First-principles data

free-standing (100) slab of nonpolar orthorhombic (Pbcn) ZrO2 with 6 cation layers, indexed on a 5.0 × 5.6 × 5.2 Å cell, with 1 × (O replaced by 2 F) on each face per 29 Å² cell by r2SCAN+rVV10 (remark: not checked against measurements; the Pbcn crystal isn't quite a minimum) => avg. bond length of surface F (bound to 1 cation) 1.94 Å, Bader charge averaged over surface F atoms with 1 cation–F bond -0.72 e, ⟨M–F⟩ bond length of 2-coordinated surface F atoms 2.13 Å, mean net Bader charge of surface F coordinated to 2 metal atoms -0.75 e, ⟨M–O⟩ bond length of 2-coordinated surface O atoms 1.97 Å, mean net Bader charge of surface O coordinated to 2 metal atoms -1.18 e
unsupported (211) nanosheet comprising 5 cationic layers of antipolar Pbca-Hf0.5Zr0.5O2, indexed on a 10.0 × 5.2 × 5.1 Å cell, Hf and Zr in alternate planes, with 4 × (O replaced by 2 F) on each face per 90 Å² cell by r2SCAN+rVV10 (remark: not checked against measurements) => mean bond length of F bound to 1 cation (at the face with the higher vacuum level) 1.91 Å, mean Bader charge of F bound to 1 cation (at the face with the higher vacuum level) -0.69 e, average metal–fluorine bond distance for F bonded to 2 cations on the side with the higher vacuum level 2.15 Å, Bader charge averaged over F atoms bound to 2 cations on the face of higher vacuum level -0.76 e, average metal–fluorine bond distance for F bonded to 3 cations on the side with the higher vacuum level 2.29 Å, Bader charge averaged over F atoms bound to 3 cations on the face of higher vacuum level -0.80 e
unsupported 6-cation-layer slab model of the rutile (P42/mnm) GeO2 (100) surface, 2×2 cell, with 3 HF taken up on each face per 51 Å² cell by r2SCAN+rVV10 (remark: not checked against measurements; sensitive to the arrangement of H) => mean bond length of F bound to 1 cation (at the face with the lower vacuum level) 1.78 Å, mean Bader charge of F bound to 1 cation (at the face with the lower vacuum level) -0.74 e, average metal–oxygen bond distance for O bonded to 2 cations on the side with the lower vacuum level 1.79 Å, average Bader charge of 2-fold cation-coordinated oxygen at the lower-vacuum-level surface -1.17 e, average metal–oxygen bond distance for O bonded to 3 cations on the side with the lower vacuum level 1.89 Å, average Bader charge of 3-fold cation-coordinated oxygen at the lower-vacuum-level surface -1.29 e